DFT results

Calculations on RbKPtTe2 in Imm2, orthorhombic with HISS yield a calculated band-gap energy of 1.92 eV.
With r2SCAN meta-GGA, we obtain for HfNb4N5 in I4/m, tetragonal an electronic density of states near the Fermi level (within about 0.4 eV) of 0.308 states/eV per atom.